DFT results

Q: What does r2SCAN with semicore states give for a Ga atom (bonded to 4 O at 1.83 to 1.88 Å) in amorphous InGaZnO4 of low density (5.53 g/cm³) (defect-free, quenched sample 4) (remark: such values missed their lab check; a learned potential made the glass)?
A: The ⁷¹Ga NMR quadrupolar coupling parameter C_Q is 11.3 MHz.

Q: What does transition-state theory on rev-vdW-DF2//r2SCAN+rVV10 give for H2 adsorbed on bare WC(0001), ending in W (A = 0.88 nm², P = 10 Pa) (remark: not checked against measurements)?
A: The log10 of the equilibrium fractional coverage of the molecular (non-dissociated) precursor state at 250 °C, ignoring its reactions is -5.8.

Q: What does harmonic transition-state theory on rev-vdW-DF2 give for the reaction CH2CHC(O)CHCHCHC* + O* → CH2CHC(O)CHCCHC* + OH* on Ni(111) (remark: this method missed its lab check on barriers; close to its periodic image, so may depend on the cell's size)?
A: The log10 of the forward rate constant in s⁻¹ at 200 °C, per site at unit coverages is -1.0, the log10 of the forward rate constant in s⁻¹ at 300 °C, per site at unit coverages is 1.5 and the log10 of the forward rate constant in s⁻¹ at 400 °C, per site at unit coverages is 3.3.

Q: What does LAK on r2SCAN geometries give for an H atom (neighbours Zn at 1.69 Å (which has 3 O), Zn at 1.74 Å (4 O), In at 2.42 Å (4 O); nearest O at 2.71 and 2.74 Å) at an O vacancy holding one H (charge 0; as H on metal; the missing O was bonded to 1 In and 3 Zn; nearest metals Zn at 1.7 Å, In at 1.9 Å, Zn at 2.1 Å, Zn at 2.6 Å and Zn at 3.5 Å) in amorphous In-Ga-Zn oxide (In:Ga:Zn = 1:1:2) (remark: not checked against measurements; a learned potential made the glass; it may ionize in a larger cell; this form is never the stable one in HSE06)?
A: The A_iso(¹H) is 107 MHz, the principal ¹H hyperfine coupling constant of least magnitude is 102 MHz, the principal hyperfine parameter A_ii of ¹H (second largest in magnitude) is 104 MHz and the largest-magnitude principal value of the ¹H hyperfine tensor is 115 MHz.

Task: estimate the PBE0-D3(BJ) result for gaseous Co(MeCp)(C4H6) (C4H6: butadiene).
Answer: d_min(Co-C), central atom to ligand 1.958 angstrom, longest center-to-ligand Co-C distance 2.085 angstrom, IAO atomic charge at the Co center 0.87 e and net Bader charge on the Co center 0.68 e

Q: What does HSE06 on r2SCAN geometries give for an H atom (neighbours In at 2.45 Å (which has 4 O); nearest O at 2.40 and 2.61 Å; H at 0.766 Å) at an O vacancy holding two H (charge +1; as H2; the missing O was bonded to 2 In, 1 Ga and 1 Zn; nearest metals Ga at 2.0 Å, Zn at 2.6 Å, In at 2.8 Å, In at 3.1 Å and In at 3.6 Å) in amorphous In-Ga-Zn oxide (In:Ga:Zn = 3:2:1) (remark: a learned potential made the glass; it may ionize in a larger cell; this form is never the stable one in HSE06)?
A: The s-orbital spin population in the atom's PAW sphere is 0.032 electrons.

Task: estimate the RPBE on rescaled r2SCAN geometries result for a free-standing 0.63 nm diameter [110] nanowire of Ta in Im-3m (8 atoms per repeat, 300 K, current along the wire) (remark: not checked against measurements; functionals differ widely on its moments; its moments gain little, and may vanish with more k-points).
Answer: Sharvin conductance 4.63 G₀, ballistic conductance per unit cross-sectional area 1.14 ×10¹⁵ S/m², specific ballistic conductance (G/A) divided by its bulk value 0.676 and conductivity normalised by its bulk value at the same constant τ 0.495

Task: estimate the RPBE ΔSCF on r2SCAN+rVV10 geometries result for a surface Ru atom (bonded to H and 9 Ru, and to Si of the adsorbate; 1.2 Å below the adsorbate-free surface's top heavy atom) beside reacted SiH4 (split into SiH2 (on Ru) and 2 × H (on Ru)) on Ru(0001) with a quarter monolayer of atomic oxygen adsorbed at hcp hollows in a (2×2) arrangement (adsorption density 0.99 nm⁻²) (remark: its lab check passed, but had no case like this; other products may be lower).
Answer: Ru 3d5/2 core-level binding energy (CLBE, Fermi-level reference, aligned to one measured peak) 279.72 eV and ruthenium 3d5/2 core-electron binding energy shift (ΔCEBE) from the same level in the substrate -0.27 eV